With r2SCAN, we obtain for AlAsO4 (#18) a net moment of 0.0 μB per atom.
With r2SCAN+U, we obtain for CrCs2I4Br (#107) (remark: the magnetic order is undecided) a net moment of 0.0 μB per atom.
With r2SCAN+U, we obtain for V2MgLuO6 (#4) (remark: the magnetic order is undecided) a net moment of 0.3 μB per atom.
Calculations on TaTiSr2O6 (#2) with r2SCAN+U yield a net moment of 0.0 μB per atom.